Calculated properties

The Cu_Ti defect in anatase TiO₂ (charge +1, spin 2, about Cs symmetry, nucleus: O with 2 Ti at 1.92 Å and 1 Cu at 1.96 Å, 1.96 Å from the atom with the most spin) was studied in PBEsol on HSE06 geometries (remark: a lower, rearranged state exists; the sign means little, as η is near 1), where its ¹⁷O quadrupole coupling constant equals -3.38 MHz.